Computed values

Sc2TeS (space group P63/mmc)
functional: HSE12s
near-Fermi-level density of states (DOS, window half-width ≈ 0.4 eV): 0.312 states/eV per atom

AuInSn (space group Cm), neutral native tin interstitial, 36-site supercell
functional: optB88-vdW
near-Fermi-level density of states (DOS, window half-width ≈ 0.4 eV): 0.364 states/eV per atom

LaOs2B2 (space group Fddd), neutral boron vacancy, 30-site supercell
functional: SG4
near-Fermi-level density of states (DOS, window half-width ≈ 0.4 eV): 0.505 states/eV per atom

LaRh2Si2N (space group I4/mmm), fluorine at the nitrogen position, sublattice concentration 1/5
functional: HSE
near-Fermi-level density of states (DOS, window half-width ≈ 0.4 eV): 0.242 states/eV per atom

GaAl5N3As3 (space group P1)
functional: r²SCAN
near-Fermi-level density of states (DOS, window half-width ≈ 0.4 eV): 0.149 states/eV per atom

Pd2NiZn (space group P4/mmm)
functional: GGA-PBEsol
near-Fermi-level density of states (DOS, window half-width ≈ 0.4 eV): 1.000 states/eV per atom

Sr2Ti2O5 (space group P4/mmm)
functional: r2SCAN+SOC
near-Fermi-level density of states (DOS, window half-width ≈ 0.4 eV): 0.327 states/eV per atom

Ca2Mn3FeC4 (space group C2)
functional: GGA-PBEsol
near-Fermi-level density of states (DOS, window half-width ≈ 0.4 eV): 0.730 states/eV per atom
spin polarisation in the vicinity of the Fermi level: -27.53 %
maximum atom-resolved spin moment: 0.838 Bohr magnetons
mixing enthalpy with respect to Fddd CaFe2C2 and Fddd CaMn2C2: 3.978 meV/atom

Ba2Ir3O9 (space group I23), lanthanum at the barium position, sublattice concentration 1/4
functional: HSE
remark: doubtful: the cell isn't fully relaxed
near-Fermi-level density of states (DOS, window half-width ≈ 0.4 eV): 0.275 states/eV per atom

nickel trialuminide (space group Pmmm), neutral antisite nickel on the aluminum sublattice (next to 10 Al and 2 Ni), 32-site supercell
functional: r²SCAN
near-Fermi-level density of states (DOS, window half-width ≈ 0.4 eV): 0.364 states/eV per atom

TaFe4Au (space group F-43m), neutral Au vacancy, 24-atom cell
functional: optPBE-vdW
near-Fermi-level density of states (DOS, window half-width ≈ 0.4 eV): 0.964 states/eV per atom
spin polarisation in the vicinity of the Fermi level: -20.70 %
total spin moment ms of the cell: 25.64 Bohr magnetons
maximum atom-resolved spin moment: 1.891 Bohr magnetons

Y2VIr3 (space group R-3m)
functional: LAK
near-Fermi-level density of states (DOS, window half-width ≈ 0.4 eV): 0.550 states/eV per atom

Zr2Ge (space group I4/mcm)
functional: AM05
near-Fermi-level density of states (DOS, window half-width ≈ 0.4 eV): 0.597 states/eV per atom

Ti3Mo3Al2 (space group R32), lead at the molybdenum position, sublattice concentration 1/12
functional: HSE12s
near-Fermi-level density of states (DOS, window half-width ≈ 0.4 eV): 0.690 states/eV per atom

hexagonal niobium disilicide, scandium at the niobium position, Sc doping level: 11.1%
functional: r²SCAN
near-Fermi-level density of states (DOS, window half-width ≈ 0.4 eV): 0.274 states/eV per atom

Pu2Zn3Ga (space group R-3m)
functional: DFT-LDA
near-Fermi-level density of states (DOS, window half-width ≈ 0.4 eV): 1.679 states/eV per atom
spin polarisation in the vicinity of the Fermi level: 70.27 %
maximum atom-resolved spin moment: 4.919 Bohr magnetons